DFT results

Calculations on an In atom (bonded to 6 O; 3.75 Å from the defect) at an O vacancy holding one H (charge -1; as H on metal; the missing O was bonded to 2 In and 1 Zn; nearest metals Zn at 1.7 Å, In at 1.7 Å, In at 2.3 Å, Zn at 3.2 Å and In at 3.3 Å) in reduced-density amorphous InGaZnO<sub>4</sub> (ρ = 5.53 g cm⁻³) with r²SCAN (remark: not checked against measurements; a learned potential made the glass; metals trap two of the electrons, and in HSE06 such forms are almost never as stable as charge +1; without the cell's charged background, about 0.2 eV higher per unit of positive charge; with the core hole its sign may differ) yield an In 1s BE shift (initial state only) vs. mean In BE of the defect-free film of 0.41 eV and a ΔE<sub>B</sub>(In 1s, initial state) with respect to the same site in the defect-free cell of -0.03 eV.